BaPdZn (space group P4/nmm), (001) slab by r2SCAN -> surface energy 0.22 J/m2
Li3Te2 (space group P4/nmm), (201) surface by r2SCAN -> surface energy 0.18 J/m2
γ-Ga (space group Cmcm), (131) surface by r2SCAN -> surface energy 0.59 J/m2; vs observed: Ga (Cmce): mean surface energy 0.77 J/m² (293 K)
Ir<sub>4</sub>Ga<sub>4</sub>Sn (space group P4mm), (001) slab by r2SCAN -> surface energy 0.86 J/m2
Os<sub>2</sub>TaAl (space group Fm-3m), (110) slab by r2SCAN -> surface energy 3.14 J/m2
Mo<sub>3</sub>S<sub>6</sub>I<sub>2</sub> (space group P-62m), (10-13) slab by r²SCAN+D4 -> surface energy 0.62 J/m2
CrTiO5 (space group Cmc21), (100) surface, no spin by r²SCAN+rVV10 -> surface energy 0.48 J/m2
CsPd<sub>2</sub>Si<sub>2</sub> (space group I4/mmm), (001) slab, another cut by r²SCAN+rVV10 -> surface energy 0.66 J/m2
Cs<sub>2</sub>Ru<sub>3</sub>Ir<sub>3</sub>P<sub>5</sub> (space group I-4m2), (001) slab, another cut by r²SCAN+rVV10 -> surface energy 0.82 J/m2
ThAu<sub>2</sub> (space group P6/mmm), (11-21) slab by r2SCAN -> surface energy 1.36 J/m2
BaAgP (space group P6<sub>3</sub>/mmc), (0001) slab by r2SCAN -> surface energy 0.85 J/m2
Zr<sub>3</sub>Be<sub>4</sub>H (space group Imm2), (001) slab by r2SCAN -> surface energy 1.73 J/m2